First-principles data

According to rev-vdW-DF2, Ir(C2H4)2Cp adsorbed on Ir(100) has a minimum adsorbate–surface C–Ir distance of 2.17 Å, a maximum Ir-C bond length within the adsorbate of 2.39 Å and a longest C-C bond length in the adsorbate of 1.51 Å.